DFT results

Calculations on C₅H₃BrN₂Se₂ in P1 (under 4 GPa) with optB88-vdW yield a mean electron effective mass of 0.86 m_e.
With HSEsol, we obtain for V₃Co₂ in C2/c (lattice parameters set to Mn₃Co₂ values) a density of states within about 0.2 eV of the Fermi level of 0.628 states/eV per atom.
With optB88-vdW, we obtain for Rh₅GaP in P4/mmm a calculated band gap of 0.00 eV.
Calculations on MgNb₃Ir₂NiIn₂ in Amm2 with GGA-PBEsol (remark: without LO-TO splitting) yield a highest zone-center phonon frequency of 335 cm-1.